CF3 adsorbed on bare Cu(111), coverage 1.14 per nm², intact by r²SCAN+rVV10 -> Q_Bader(adsorbate), net -0.49 e, Φ(with adsorbate) − Φ(without adsorbate) 0.54 eV, adsorbate magnetic moment, Hirshfeld spin analysis, magnitude 0.00 μB
InCl3 adsorbed on Si(111), with one H on each top Si atom, coverage 0.87 per nm², intact by r²SCAN+rVV10 -> Q_Bader(adsorbate), net -0.10 e, shift in the local vacuum level above the surface upon adsorption 0.75 eV
atomic N adsorbed on bare hexagonal La2O3(0001), coverage 0.83 per nm² by r²SCAN+rVV10 (remark: a bond of the surface opens) -> Q_Bader(adsorbate), net -0.64 e, shift in the local vacuum level above the surface upon adsorption 0.23 eV, adsorbate magnetic moment, Hirshfeld spin analysis, magnitude 0.52 μB
CH₃C(CH)OH adsorbed on the Ir(211) surface by rev-vdW-DF2 -> adsorbate net charge from Bader charge analysis -0.04 e, work function shift on adsorption at 1 adsorbate per 1.09 nm² -0.61 eV, highest harmonic vibrational frequency of the adsorbate 3252 1/cm
C₂H₂ on clean Co(0001), coverage 1.19 × 10¹⁴ cm⁻², molecular state by r²SCAN+rVV10 (remark: some Bader basins are ill defined) -> Q_Bader(adsorbate), net -0.83 e
NH2 adsorbed on Ru(0001) precovered with 1.9 chd per nm², 1.59 nm² cell, chd: 1,3-cyclohexadiene by rev-vdW-DF2 -> adsorbate net charge from Bader charge analysis -0.37 e, change in surface work function after adsorption 0.03 eV, highest harmonic vibrational frequency of the adsorbate 3392 1/cm
RhCl(ads) on Si-precovered Rh(111) with an Si areal density of 15.9 × 10^14 cm⁻², 1.01 nm² surface supercell by rev-vdW-DF2 -> adsorbate net charge from Bader charge analysis -1.24 e, change in surface work function after adsorption 0.66 eV, highest harmonic vibrational frequency of the adsorbate 367 1/cm
SiHOH adspecies on the Si termination of Mo₅Si₃(110) by rev-vdW-DF2 -> adsorbate net charge from Bader charge analysis -0.02 e, work function shift on adsorption at 1 adsorbate per 1.01 nm² 0.27 eV, highest harmonic vibrational frequency of the adsorbate 3679 1/cm
Mo(CO)6 adsorbed on hydroxylated rutile SnO2(110), with 4.7 terminal OH and 4.7 bridging OH per nm², coverage 0.78 per nm², intact by r²SCAN+rVV10 -> Q_Bader(adsorbate), net -0.01 e, shift in the local vacuum level above the surface upon adsorption 0.04 eV
SiMe4 adsorbed on hydroxylated α-Al2O3(0001), with 15.3 bridging OH per nm², coverage 0.73 × 10¹⁴ cm⁻², molecular state by r²SCAN+rVV10 -> Q_Bader(adsorbate), net 0.00 e, shift in the local vacuum level above the surface upon adsorption 0.25 eV
N₂H₄(ads) on F-precovered Mo(110) with an F areal density of 10.7 × 10^14 cm⁻², 1.12 nm² surface supercell by rev-vdW-DF2 (remark: the layer has a lower arrangement that the search missed) -> adsorbate net charge from Bader charge analysis 0.27 e, change in surface work function after adsorption -0.76 eV, highest harmonic vibrational frequency of the adsorbate 3382 1/cm
atomic N adsorbed on clean Al(111), surface coverage 0.91 /nm² by r²SCAN+rVV10 (remark: some Bader basins are ill defined) -> Q_Bader(adsorbate), net -2.38 e
BBB on the Ru/Si-terminated CsCl-type RuSi(110) surface by rev-vdW-DF2 (remark: the surface itself rearranges) -> adsorbate net charge from Bader charge analysis -1.72 e, work function shift on adsorption at 1 adsorbate per 0.97 nm² 0.01 eV, highest harmonic vibrational frequency of the adsorbate 1129 1/cm
H₂S on p(2×1)-O/W(110), 0.5 ML O in threefold hollows, coverage 0.88 × 10¹⁴ cm⁻², molecular state by r²SCAN+rVV10 (remark: at best metastable, as a reacted form is lower in r2SCAN+rVV10) -> Q_Bader(adsorbate), net 0.07 e, Φ(with adsorbate) − Φ(without adsorbate) -0.58 eV
HNMe2 adsorbed on hydroxylated β-Ga2O3(010), with 5.8 terminal OH and 5.8 bridging OH per nm², coverage 0.73 per nm², intact by r²SCAN+rVV10 -> Q_Bader(adsorbate), net 0.12 e, shift in the local vacuum level above the surface upon adsorption -0.43 eV
CF₃ adsorbate on a clean TiSi₂(001) substrate (C54 phase), coverage 0.64 × 10¹⁴ cm⁻², molecular state by r²SCAN+rVV10 (remark: the thin slab distorts; the surface is metastable, as it has a lower form) -> Q_Bader(adsorbate), net -0.88 e, Φ(with adsorbate) − Φ(without adsorbate) 0.15 eV, adsorbate magnetic moment, Hirshfeld spin analysis, magnitude 0.00 μB
SiMe3(NHSiMe3) adsorbed on bare α-MoO3(010), coverage 0.77 × 10¹⁴ cm⁻², molecular state by r²SCAN+rVV10 (remark: the gap nearly closes, so it's sensitive to the cell and method) -> Q_Bader(adsorbate), net 0.18 e, shift in the local vacuum level above the surface upon adsorption -0.48 eV
NH2 adsorbed on bare GaN(10-10), coverage 1.01 per nm², intact by r²SCAN+rVV10 -> Q_Bader(adsorbate), net -0.50 e, shift in the local vacuum level above the surface upon adsorption -0.61 eV, adsorbate magnetic moment, Hirshfeld spin analysis, magnitude 0.01 μB
HNMe2 adsorbed on bare NiAl(110), coverage 1.08 × 10¹⁴ cm⁻², molecular state by r²SCAN+rVV10 -> Q_Bader(adsorbate), net -0.08 e, Φ(with adsorbate) − Φ(without adsorbate) -1.23 eV
CHNHCHC adsorbed on the Ni(111) surface by rev-vdW-DF2 -> adsorbate net charge from Bader charge analysis -0.56 e, work function shift on adsorption at 1 adsorbate per 0.85 nm² -1.13 eV, highest harmonic vibrational frequency of the adsorbate 3408 1/cm
trifluoroacetylacetone (enol) adsorbed on bare TiN(100), coverage 0.86 × 10¹⁴ cm⁻², molecular state by r²SCAN+rVV10 (remark: at best metastable, as a reacted form is lower in r2SCAN+rVV10) -> Q_Bader(adsorbate), net -1.29 e, Φ(with adsorbate) − Φ(without adsorbate) 0.91 eV
EtOH adsorbed on hydroxylated wurtzite ZnO(0001), with 5.6 bridging OH per nm², coverage 0.92 × 10¹⁴ cm⁻², molecular state by r²SCAN+rVV10 (remark: the slab has an unscreened polarization field; at best metastable, as a reacted form is lower in r2SCAN+rVV10; a bond of the surface opens) -> Q_Bader(adsorbate), net -0.02 e, shift in the local vacuum level above the surface upon adsorption 0.85 eV
O2 adsorbed on bare bixbyite Y2O3(111), coverage 0.52 per nm², intact by r²SCAN+rVV10 -> Q_Bader(adsorbate), net -0.18 e, shift in the local vacuum level above the surface upon adsorption 0.02 eV, adsorbate magnetic moment, Hirshfeld spin analysis, magnitude 1.78 μB
CH₃CH on Si-terminated h-MoSi₂(101̄1) by rev-vdW-DF2 -> adsorbate net charge from Bader charge analysis -1.17 e, work function shift on adsorption at 1 adsorbate per 1.07 nm² -0.37 eV, highest harmonic vibrational frequency of the adsorbate 2995 1/cm
surface-bound CH₃CHC on PtSi (011) in the b < a < c axis setting, Si-terminated by rev-vdW-DF2 (remark: the surface itself rearranges) -> adsorbate net charge from Bader charge analysis -1.19 e, work function shift on adsorption at 1 adsorbate per 1.58 nm² -0.41 eV, highest harmonic vibrational frequency of the adsorbate 3014 1/cm
COOH adspecies on the Si termination of CoSi₂(111) by rev-vdW-DF2 -> adsorbate net charge from Bader charge analysis -0.69 e, work function shift on adsorption at 1 adsorbate per 1.12 nm² -0.05 eV, highest harmonic vibrational frequency of the adsorbate 3562 1/cm
H₂ adsorbate on non-crystalline HfO₂ with an areal density of 6.7 OH groups per nm², coverage 0.84 × 10¹⁴ cm⁻², molecular state by r²SCAN+rVV10 (remark: one small patch, and a learned potential made the glass) -> Q_Bader(adsorbate), net 0.00 e, shift in the local vacuum level above the surface upon adsorption -0.03 eV
CHCHCHCCH adspecies on the Al termination of RuAl(100) by rev-vdW-DF2 -> adsorbate net charge from Bader charge analysis -3.08 e, work function shift on adsorption at 1 adsorbate per 1.07 nm² 0.34 eV, highest harmonic vibrational frequency of the adsorbate 2983 1/cm
ZnCl₂ adsorption on fluorinated bixbyite In₂O₃(111), F coverage 10.1 nm⁻², coverage 0.56 × 10¹⁴ cm⁻², molecular state by r²SCAN+rVV10 (remark: one of several forms of this termination) -> Q_Bader(adsorbate), net 0.08 e, shift in the local vacuum level above the surface upon adsorption -0.03 eV
ZrI₄ adsorbed on silanol-terminated α-cristobalite SiO₂(101), 4.9 single (non-geminal) silanols per nm², coverage 0.61 × 10¹⁴ cm⁻², molecular state by r²SCAN+rVV10 -> Q_Bader(adsorbate), net 0.05 e, shift in the local vacuum level above the surface upon adsorption 0.39 eV
Al(C2H5)3I adsorbed on Al-terminated Al3Ti(110) by rev-vdW-DF2 -> adsorbate net charge from Bader charge analysis -0.78 e, work function shift on adsorption at 1 adsorbate per 1.4 nm² -0.14 eV, highest harmonic vibrational frequency of the adsorbate 3000 1/cm
CH3CH(C)CH3 adsorbed on Al/Co-terminated CoAl(110) by rev-vdW-DF2 -> adsorbate net charge from Bader charge analysis -0.74 e, work function shift on adsorption at 1 adsorbate per 0.91 nm² -0.50 eV, highest harmonic vibrational frequency of the adsorbate 3019 1/cm